First-principles data

Calculations on NaBiWMoO8 (No. 82) with r²SCAN yield a Bi 6s electron count per atom (filled states) of 1.8, a bismuth 6s band centre (filled states only, valence band top at zero) of -7.96 eV, a Bi 6p electron count per atom (filled states) of 1.1, a bismuth 6p band centre (filled states only, valence band top at zero) of -4.35 eV, a W 5d electron count per atom (filled states) of 3.1 and a tungsten 5d band centre (filled states only, valence band top at zero) of -4.16 eV.
With r²SCAN, we obtain for Ti2Mn (No. 63) a Ti 3d electron count per atom (filled states) of 3.0, a Ti 3d-band center vs. EF (occupied states) of -1.54 eV, a Mn 3d electron count per atom (filled states) of 6.0 and a Mn 3d-band center vs. EF (occupied states) of -1.48 eV.
Calculations on C8H6CdCl2N4 (No. 63) with r²SCAN+rVV10 yield a H 1s electron count per atom (filled states) of 0.7, a hydrogen 1s band centre (filled states only, valence band top at zero) of -6.07 eV, a Cl 3p electron count per atom (filled states) of 5.7 and a chlorine 3p band centre (filled states only, valence band top at zero) of -1.26 eV.
Calculations on Ca2IrO4 (No. 189) with r²SCAN yield an Ir 5d electron count per atom (filled states) of 6.8, an Ir 5d-band center vs. EF (occupied states) of -3.60 eV, an O 2p electron count per atom (filled states) of 5.1 and an O 2p-band center vs. EF (occupied states) of -4.03 eV.
Calculations on EuZnAsF (P4/nmm) with r²SCAN yield a Eu 5d electron count per atom (filled states) of 1.0, a europium 5d band centre (filled states only, valence band top at zero) of -5.37 eV, a Eu 4f electron count per atom (filled states) of 6.9, a europium 4f band centre (filled states only, valence band top at zero) of -0.11 eV, a Zn 3d electron count per atom (filled states) of 10 and a zinc 3d band centre (filled states only, valence band top at zero) of -8.39 eV.
With r²SCAN, we obtain for Pr3IrO7 (No. 63) a Pr 5d electron count per atom (filled states) of 1.2, a praseodymium 5d band centre (filled states only, valence band top at zero) of -3.34 eV, an Ir 5d electron count per atom (filled states) of 6.3, an iridium 5d band centre (filled states only, valence band top at zero) of -4.37 eV, an O 2p electron count per atom (filled states) of 4.9 and an oxygen 2p band centre (filled states only, valence band top at zero) of -3.08 eV.
Calculations on Rb3HgNi2F9 (No. 164) with r²SCAN+U yield a Rb 4p electron count per atom (filled states) of 6.0, a rubidium 4p band centre (filled states only, valence band top at zero) of -7.85 eV, a Hg 5d electron count per atom (filled states) of 9.9, a mercury 5d band centre (filled states only, valence band top at zero) of -4.07 eV, a Ni 3d electron count per atom (filled states) of 8.1 and a nickel 3d band centre (filled states only, valence band top at zero) of -1.58 eV.
With r²SCAN, we obtain for RbCrO3Cl (P21/c) an O 2p electron count per atom (filled states) of 4.6 and an oxygen 2p band centre (filled states only, valence band top at zero) of -1.82 eV.
With r²SCAN, we obtain for Mg2Ni2In3 (No. 12) a Ni 3d electron count per atom (filled states) of 9.0, a Ni 3d-band center vs. EF (occupied states) of -1.73 eV, an In 5s electron count per atom (filled states) of 1.2, an In 5s-band center vs. EF (occupied states) of -6.09 eV, an In 5p electron count per atom (filled states) of 2.6 and an In 5p-band center vs. EF (occupied states) of -3.36 eV.
With r²SCAN+U, we obtain for Li5MnCl8 (No. 65) a Mn 3d electron count per atom (filled states) of 5.1, a manganese 3d band centre (filled states only, valence band top at zero) of -3.72 eV, a Cl 3p electron count per atom (filled states) of 5.6 and a chlorine 3p band centre (filled states only, valence band top at zero) of -1.93 eV.
With r²SCAN, we obtain for Ti4CoNiAs2 (No. 6) an As 4s electron count per atom (filled states) of 1.6, an As 4s-band center vs. EF (occupied states) of -12.26 eV, an As 4p electron count per atom (filled states) of 4.0 and an As 4p-band center vs. EF (occupied states) of -4.38 eV.
Calculations on ZrTiFe (No. 74) with r²SCAN yield a Zr 4d electron count per atom (filled states) of 3.2, a Zr 4d-band center vs. EF (occupied states) of -1.54 eV, a Ti 3d electron count per atom (filled states) of 2.9, a Ti 3d-band center vs. EF (occupied states) of -1.40 eV, a Fe 3d electron count per atom (filled states) of 6.8 and a Fe 3d-band center vs. EF (occupied states) of -2.19 eV.
Calculations on HfZrNiP (No. 11) with r²SCAN yield a P 3p electron count per atom (filled states) of 3.8 and a P 3p-band center vs. EF (occupied states) of -4.40 eV.
With r²SCAN, we obtain for MgInGa14 (No. 38) an In 5s electron count per atom (filled states) of 1.1, an In 5s-band center vs. EF (occupied states) of -4.90 eV, an In 5p electron count per atom (filled states) of 1.8, an In 5p-band center vs. EF (occupied states) of -4.10 eV, a Ga 4s electron count per atom (filled states) of 1.2 and a Ga 4s-band center vs. EF (occupied states) of -5.50 eV.
Calculations on MgPt7Ge2Bi2 (No. 139) with r²SCAN yield a Pt 5d electron count per atom (filled states) of 9.1, a Pt 5d-band center vs. EF (occupied states) of -3.20 eV, a Ge 4s electron count per atom (filled states) of 1.5, a Ge 4s-band center vs. EF (occupied states) of -8.66 eV, a Ge 4p electron count per atom (filled states) of 2.6 and a Ge 4p-band center vs. EF (occupied states) of -3.60 eV.
Calculations on C13H10AgF3N4O3S (No. 2) with r²SCAN+rVV10 yield an Ag 4d electron count per atom (filled states) of 9.8, a silver 4d band centre (filled states only, valence band top at zero) of -2.14 eV, a C 2p electron count per atom (filled states) of 2.6, a carbon 2p band centre (filled states only, valence band top at zero) of -5.71 eV, an O 2p electron count per atom (filled states) of 4.8 and an oxygen 2p band centre (filled states only, valence band top at zero) of -3.70 eV.
Calculations on Ag2HfTe3 (No. 12) with r²SCAN+rVV10 yield a Te 5p electron count per atom (filled states) of 4.5 and a tellurium 5p band centre (filled states only, valence band top at zero) of -2.78 eV.
With r²SCAN, we obtain for Y11Co4Zn9 (No. 65) an Y 4d electron count per atom (filled states) of 2.5, an Y 4d-band center vs. EF (occupied states) of -1.73 eV, a Co 3d electron count per atom (filled states) of 7.9, a Co 3d-band center vs. EF (occupied states) of -1.95 eV, a Zn 3d electron count per atom (filled states) of 9.9 and a Zn 3d-band center vs. EF (occupied states) of -7.12 eV.
With r²SCAN, we obtain for Y3RhPd (No. 2) an Y 4d electron count per atom (filled states) of 1.9, an Y 4d-band center vs. EF (occupied states) of -1.93 eV, a Rh 4d electron count per atom (filled states) of 8.4, a Rh 4d-band center vs. EF (occupied states) of -2.45 eV, a Pd 4d electron count per atom (filled states) of 9.3 and a Pd 4d-band center vs. EF (occupied states) of -3.62 eV.
Calculations on palladium difluoride (No. 14) with r²SCAN+rVV10 yield a Pd 4d electron count per atom (filled states) of 8.4, a palladium 4d band centre (filled states only, valence band top at zero) of -1.61 eV, a F 2p electron count per atom (filled states) of 5.5 and a fluorine 2p band centre (filled states only, valence band top at zero) of -5.20 eV.
With r²SCAN, we obtain for Rh4Cu3Sb (I4/mmm) a Sb 5p electron count per atom (filled states) of 3.1 and a Sb 5p-band center vs. EF (occupied states) of -5.07 eV.
Calculations on Sr3(Se2O5)(SeO3)Cl2 (No. 62) with r²SCAN yield a Se 4p electron count per atom (filled states) of 2.1, a selenium 4p band centre (filled states only, valence band top at zero) of -4.79 eV, a Cl 3p electron count per atom (filled states) of 5.8, a chlorine 3p band centre (filled states only, valence band top at zero) of -1.07 eV, an O 2p electron count per atom (filled states) of 5.0 and an oxygen 2p band centre (filled states only, valence band top at zero) of -2.51 eV.
With r²SCAN, we obtain for K4Pb3O8 (No. 166) an O 2p electron count per atom (filled states) of 5.0 and an oxygen 2p band centre (filled states only, valence band top at zero) of -1.36 eV.
Calculations on ordered Na0.5Li0.5PbCl3 (No. 146) with r²SCAN+rVV10 yield a Pb 6s electron count per atom (filled states) of 2.0, a lead 6s band centre (filled states only, valence band top at zero) of -5.80 eV, a Pb 6p electron count per atom (filled states) of 1.2, a Cl 3p electron count per atom (filled states) of 5.6 and a chlorine 3p band centre (filled states only, valence band top at zero) of -1.65 eV.